Simulation summary

Pb2PaMoO6 [No. 12] | r2SCAN+U | size of the spin moment per molybdenum atom with spin-orbit interaction included: 1.75 μ_B
Sr8In2Si [Immm] | r²SCAN | saturation magnetisation μ_0M_s: 0.050 T | spin polarisation at the Fermi level: 43 %